{"compound": "tetragonal BaRh4Sn6 (001)", "space_group": "No. 121", "system": "4.8-Å-thick slab", "method": "HSE06", "remark": "doubtful: it includes the strain energy of another functional's geometry", "E_surf [J/m²]": 1.1}
{"compound": "tetragonal V2NbTa2C5 (110)", "space_group": "No. 139", "system": "8.7-Å-thick slab", "method": "r2SCAN+SOC", "mean density of states in a window of roughly ±0.2 eV centred on EF [states/eV per atom]": 0.494}
{"compound": "2H-silicon", "system": "Cd on a lattice site, substituted fraction x = 1/48", "method": "r2SCANh", "largest local magnetic moment (spin contribution) [μ_B]": 0.084}
{"compound": "cubic selenium (Se)", "space_group": "No. 221", "system": "(111) surface plane, 16.1-Å-thick slab", "method": "WC", "remark": "doubtful", "mean density of states in a window of roughly ±0.2 eV centred on EF [states/eV per atom]": 0.556}
{"compound": "tetragonal Mg2HfGa5 (100)", "space_group": "No. 139", "system": "4.0-Å-thick slab", "method": "HSE06", "workfunction [eV]": 4.0}
{"compound": "tetragonal V4Cr5 (110)", "space_group": "No. 139", "system": "6.1-Å-thick slab", "method": "r2SCAN+rVV10", "mean density of states in a window of roughly ±0.2 eV centred on EF [states/eV per atom]": 1.167}
{"compound": "rhombohedral LaZr4Se8", "space_group": "No. 166", "method": "LDA", "mean density of states in a window of roughly ±0.4 eV centred on EF [states/eV per atom]": 0.444}
{"compound": "2H-tungsten telluride", "system": "substitutional Zr on the W site, substituted fraction x = 1/8", "method": "r2SCAN+rVV10", "substitution energy E_sub [eV]": -1.8}